{"formula": "cubic InAl3P4", "sg": "P-43m, #215", "case": "Cu incorporated on the Al sublattice, ordered phase of the alloy", "xc": "r2SCAN meta-GGA", "Cu–P nearest-neighbour bond length for charge 0 [Å]": 2.32, "copper displacement from the lattice site in the 0 charge state [Å]": 0.02, "Cu–P nearest-neighbour bond length for charge -1 [Å]": 2.33, "copper displacement from the lattice site in the -1 charge state [Å]": 0.01, "Cu–P nearest-neighbour bond length for charge -2 [Å]": 2.31, "copper displacement from the lattice site in the -2 charge state [Å]": 0.01}